First-principles data

Task: estimate the LDA result for CdInGaSe4 (#16).
Answer: mean atomic volume 25.8 Å³/atom

Task: estimate the PW91+SOC result for a sheet of FeSe (strained -1.5% along both in-plane axes) (remark: doubtful).
Answer: calculated band gap 0.00 eV

Q: What does r²SCAN give for MoSi2-type Au2Al (#139)?
A: The calculated band gap is 0.00 eV.
Experiment gives Au2Al (phase not stated) a band gap of 0 eV (metallic, no gap).

Q: What does mBJ give for Sn2GeSi3N8 (#6)?
A: The average electron effective mass is 0.40 mₑ.

Q: What does PBE0@PBE give for AsF5 (I4/m) (-1.6% biaxial strain in the (001) plane)?
A: The calculated smallest direct gap is 6.951 eV.

Task: estimate the vdW-DF-cx result for LiAlBiNbO6 (Pm).
Answer: calculated smallest direct gap 2.823 eV

Q: What does rSCAN give for Cu3SbS4 (#217)?
A: The average electron effective mass is 0.18 mₑ.

Q: What does rev-vdW-DF2 give for PbSnAsF (Amm2) (on the lattice of PbSnPF)?
A: The mean density of states in a window of roughly ±0.2 eV centred on E_F is 0.355 states/eV per atom and the ⟨v_F⟩ is 5.498 10⁵ m/s.

Q: What does GGA-PBEsol give for AlGaPAs (#26) (remark: doubtful)?
A: The mean clamped-ion dielectric constant is 10.27 and the directionally averaged long-wavelength refractive index is 3.204.

Q: What does SevenNet-0 (machine-learned potential) give for TaMo (#65)?
A: The mean atomic volume is 17.0 Å³/atom.

Q: What does r²SCAN+rVV10 give for AlPSe3 (#148)?
A: The mass density is 4.366 g/cc, the mean nearest-neighbour distance is 2.394 Å, the lattice parameter a is 6.379 Å, the cell parameter along the c axis is 19.09 Å and the Al-site bond length averaged over the 6 nearest neighbours is 2.560 Å.

Q: What does r²SCAN give for Zn2Ge (#225)?
A: The c44 is 29.13 GPa, the Poisson's ratio (Voigt–Reuss–Hill average) is 0.367, the longitudinal sound velocity v_l (polycrystalline) is 4.020 km/s, the aggregate shear-wave velocity V_S is 1.843 km/s and the θ_D from the mean sound velocity is 237.5 K.

Q: What does PBE+D3(BJ) give for AuSbF2Br2 (#99)?
A: The mean density of states in a window of roughly ±0.2 eV centred on E_F is 0.143 states/eV per atom.

Q: What does GGA-PBE give for AgAlZr2O6 (#123) (remark: doubtful: the average over energy may be far from the value at the Fermi level itself, and can even change the other way)?
A: The mean density of states in a window of roughly ±0.2 eV centred on E_F is 0.158 states/eV per atom.

Q: What does PW91 give for Cu3PAs (#187)?
A: The calculated band gap is 0.00 eV.

Task: estimate the r²SCAN+D3(BJ) result for AuAl (R-3m).
Answer: mean density of states in a window of roughly ±0.2 eV centred on E_F 0.315 states/eV per atom, ⟨v_F⟩ 11.06 10⁵ m/s and relative energy E_rel (reference: Cmmm structure) -15.22 meV per atom

Task: estimate the LDA result for Ba2TiMoO6 (#225).
Answer: mean density of states in a window of roughly ±0.2 eV centred on E_F 0.343 states/eV per atom

Task: estimate the r²SCAN result for Sr2AlNbO6 (#123) ((100)-plane biaxial strain: -1%).
Answer: mean atomic volume 11.9 Å³/atom

Task: estimate the GGA-PBE result for GeTiO4 (#65) (in the unit cell of GeSiO4).
Answer: mean nearest-neighbour distance 1.843 Å and Ti-site bond length averaged over the 6 nearest neighbours 1.882 Å

Task: estimate the LDA result for GeBr4 (#215) ((001)-plane biaxial strain: +4.5%) (remark: doubtful).
Answer: m_h* (harmonic average over directions) 2.129 mₑ

Task: estimate the GGA-PBEsol result for a sheet of Hf2SSe2Te (strained -1.6% along both in-plane axes) (remark: doubtful).
Answer: workfunction 4.92 eV

Task: estimate the PET-MAD-S 1.6 (machine-learned potential) result for Pb3Ge5 (#156).
Answer: enthalpy of formation 0.23 eV/atom

Q: What does SevenNet-l3i5 (machine-learned potential) give for BaAl4 (I4/mmm) (+4.5% biaxial strain in the (001) plane)?
A: The strain energy per atom is 16.99 meV per atom and the half-trace of the in-plane stress tensor (compression negative) is 2.387 GPa.

Q: What does GGA-PBE give for MnPdCo2 (P4mm) (+0.75% uniaxial strain along [001])?
A: The mean density of states in a window of roughly ±0.2 eV centred on E_F is 1.212 states/eV per atom, the spin polarization around the Fermi energy is -26.97 %, the max. atomic spin moment m_s is 3.412 μB, the strain energy per atom is 0.161 meV per atom and the longitudinal stress in uniaxial tension (+) or compression (−) is 0.463 GPa.

Task: estimate the GGA-PBEsol result for W3MnCo4P4 (#6) ((010)-plane biaxial strain: -0.8%).
Answer: total magnetic moment per atom 0.23 μ_B/atom

Q: What does B3LYP give for InNbS4 (#82)?
A: The calculated smallest direct gap is 2.495 eV.

Q: What does r²SCAN give for KSe4Cl (#216) (at p = 4.5 GPa)?
A: The mean atomic volume is 34.5 Å³/atom.

Q: What does GGA-PBEsol give for YLuSi2O7 (#5) ([001] axis strained uniaxially by +2%)?
A: The longest Si bond length in the first coordination shell is 1.646 Å and the ⟨ε_⊥⟩ is -0.662 %.

Task: estimate the r²SCAN+D4 result for KAlF4 (#119) (shear strain of +1.5% between the [100] and [001] directions).
Answer: mean clamped-ion dielectric constant 1.770

Q: What does r²SCAN give for Ni2CuIn3 (#65)?
A: The mass density is 8.339 g/cc, the mean nearest-neighbour distance is 2.617 Å, the lattice parameter a is 5.340 Å, the length of lattice vector b is 8.924 Å, the cell parameter along the c axis is 4.391 Å and the Cu-site bond length averaged over the 10 nearest neighbours is 2.655 Å.

Task: estimate the GGA-PBEsol result for ZrPCl (#115) (at p = 1 GPa).
Answer: mean atomic volume 20.6 Å³/atom

Q: What does GGA-PBEsol give for TaTi2Al6 (#21) (at p = 5 GPa)?
A: The mean atomic volume is 15.8 Å³/atom.